Within WC, Sr2PtZn7 (#115) is found to have a DOS within ~0.4 eV of EF of 0.468 states/eV per atom.
Within r2SCAN+SOC, Pd17PtTe12 (#38) is found to have a DOS within ~0.4 eV of EF of 0.531 states/eV per atom.